DFT results

crystal; symmetry; case; theory; result
MnW; Pm-3m; -; MACE-MPA-0 (machine-learned potential); bulk modulus 233 GPa
CsRbBa2Cl6; P4/mmm; -; DFT-PBEsol; volume 41.6 Å³ per atom
Co14Ni3SrY; R3m; -; DFT-PBE; largest spin moment on one atom 1.720 μB
MoSi2-type Ni2Ta; -; (100) plane strained biaxially by +2.25%; MACE-MPA-0 (machine-learned potential); lowest optical phonon at the zone centre (negative if imaginary) 135.4 cm⁻¹
AlGaO3; Pnma; -; DFT-r2SCAN; "density 5.182 g/cm³; mean distance to the nearest neighbour 1.830 Å; lattice constant a 4.925 Å; lattice constant b 7.704 Å; lattice constant c 4.888 Å; mean distance from the Al site to its 6 nearest neighbours 2.097 Å"
Au2PbPSb; Amm2; +2.4% uniaxial strain along [010]; PET-OMAD-S (machine-learned potential); "energy relative to the unstrained cell 2.612 meV/atom; uniaxial stress, positive in tension 1.336 GPa"
Ga2PAs; R3m; on the lattice of In2PAs; DFT (LDA); bulk modulus 22 GPa
SiGe; Pmm2; -1.5% biaxial strain in the (001) plane; DFT (LDA); volume 20.6 Å³ per atom